Calculated properties

formula  case  functional  Wiberg bond index (WBI) for the V-O bond to the departing group  IAO charge on the central V atom [e]  charge of the departing O atom in the intrinsic atomic orbital basis [e]
the transition state in the aqueous cleavage of the V-O bond of VO(OH)2-OVO(OH)2 (a cluster model of V2O5) by water  3 further explicit waters, in pure water, hydrolysis; at this point: V-O breaks  ωB97M-V/SMD//B3LYP-D4  0.11  1.42  -0.71